According to DFT (r2SCAN), Zr$_2$HfO$_3$ (No. 190) has a bulk modulus of 217 GPa. At the DFT (r2SCAN) level, ZrHfO$_4$ (No. 2) shows a bulk modulus of 198 GPa. According to DFT (r2SCAN), Ca(BF4)2 (I41/acd) has a bulk modulus of 27 GPa. According to DFT (r2SCAN), Os$_2$TaMg (No. 225) has a bulk modulus of 245 GPa. At the DFT (r2SCAN) level, half-Heusler FeTiSb shows a bulk modulus of 102 GPa. At the DFT (r2SCAN) level, Sc$_6$CN$_2$ (No. 162) shows a bulk modulus of 97 GPa. According to DFT (r2SCAN), Ir$_6$TaEr (No. 123) has a bulk modulus of 279 GPa. According to DFT (r2SCAN), Nb9AuIn (I4mm) has a bulk modulus of 168 GPa. At the DFT (r2SCAN) level, Ga$_2$Li$_3$BTe$_2$S$_4$ (No. 122) shows a bulk modulus of 46 GPa. Experiment gives MgS (Fm-3m) a bulk modulus of 78.9 GPa. According to DFT (r2SCAN), MgS (No. 216) has a bulk modulus of 60 GPa. At the DFT (r2SCAN) level, GaPrSi (No. 187) shows a bulk modulus of 86 GPa. According to DFT (r2SCAN), Ti$_3$MgN (No. 221) has a bulk modulus of 149 GPa.